First-principles data

crystal  space group  case  functional  principal ⁹Be hyperfine coupling smallest in magnitude [MHz]  principal ⁹Be hyperfine coupling of middle magnitude [MHz]  ⁹Be hyperfine tensor principal value of greatest absolute size [MHz]
wurtzite AlN  -  pair made of a substitutional Be impurity at the Al site and a substitutional C impurity at the N site (Be_Al–C_N), charge -1, spin 1/2, about C3v symmetry, nucleus: Be with 3 N at 1.77 Å, part of the defect, 2.2 Å from the atom with the most spin  HSE06 hybrid DFT  -0.03  -0.03  -6.75
beta-Ga2O3  C2/m  Al on Ga's site next to Be on Ga's site, charge +1, spin 1, on the Ga site with 4 O at a mean 1.84 Å and the Ga site with 6 O at a mean 2.00 Å, about C1 symmetry, nucleus: Be with 4 O at 1.59 to 1.80 Å, part of the defect, 1.8 Å from the atom with the most spin  HSE06 hybrid DFT  2.18  2.69  4.31